When TiAl3-type Pd3In is calculated with PET-OMat-S (machine-learned potential), the E_f is -0.46 eV atom⁻¹.
When a neutral O vacancy (site 4 of 4) in monoclinic SrTaNO2 [C2/m] (supercell of 40 atoms) is calculated with r²SCAN (remark: doubtful: the moment doesn't fit the electron count, so bands are partly filled on this k-mesh), the total spin moment per cell is 0.815 Bohr magnetons and the largest local magnetic moment (spin contribution) is 0.050 Bohr magnetons.
We ran PBEsol on the (010) facet of orthorhombic TiPtNiAl3 [Amm2] (t_film = 5.8 Å) and found that its WF is 4.49 eV.
When the (11-20) facet of Nb2CP MAX phase (t_film = 8.2 Å) is calculated with rev-vdW-DF2 (remark: doubtful: it includes the strain energy of another functional's geometry), the surface energy is 2.83 J m-2.
We ran PW91 on the (11-20) facet of 2H-AgAlO2 (t_film = 7.2 Å) and found that its calculated smallest direct gap is 1.554 eV.
When the (11-20) surface of NaLuS2 [R-3m] (7.6 Å film) is calculated with LDA, the ionization potential (IP) is 5.30 eV.
When GeSi2 [C2/m] is calculated with PBEsol, the lattice parameter a is 12.92 Å, the lattice parameter b is 3.908 Å, the cell length c is 5.510 Å, the mass density is 3.398 g/cm^3, the average nearest-neighbor distance is 2.368 Å and the lattice parameter β (conventional cell) is 115.2 °.
We ran r²SCAN on the (11-20) facet of trigonal PdNiIn3 [P3m1] (t_film = 8.9 Å) (remark: doubtful: it includes the strain energy of another functional's geometry) and found that its surface energy is 0.96 J m-2.
When a substitutional Sb impurity at the Te site in trigonal ordered MoS0.5SeTe0.5 [P3m1] (1 of 4 replaced) is calculated with MACE-MPA-0+D3(BJ) (machine-learned potential), the substitutional energy is 0.50 eV.
We ran PBEsol on a substitutional Zr impurity at the Ti site (site 2 of 3) in orthorhombic ordered TiPtGe0.75Si0.25 [Amm2] (1 of 8 replaced) and found that its calculated widest band gap in the vicinity of the Fermi level is 0.894 eV and its calculated energy gap between occupied and unoccupied states is 0.894 eV.
We ran r²SCAN on cubic Cu4ZrPd3 [Im-3m] (remark: doubtful: it includes the strain energy of another functional's geometry) and found that its E_f is -0.15 eV atom⁻¹.
When CoCu [P4/mmm] is calculated with RPBE, the volume is 11.9 Å^3/atom.
We ran PBEsol on Pb substituting for Ga (site 2 of 3) in Ga6AsN5 [P31m] (1 in 18) and found that its largest local magnetic moment (spin contribution) is 0.188 Bohr magnetons.
When the (001) facet of monoclinic AuSn2Sb2 [C2/c] (t_film = 9.8 Å) is calculated with PBEsol, the surface energy is 0.43 J m-2.
We ran HSE06 on the (11-20) facet of rhombohedral CdInAlO4 [R3m] (t_film = 5.0 Å) and found that its calculated energy gap is 2.19 eV.
We ran PBE on a (100) film of ZrO2 (about 9 Å thick, with Hf for the outermost Zr) and found that its thickness t measured between outermost atomic centres is 7.389 Å.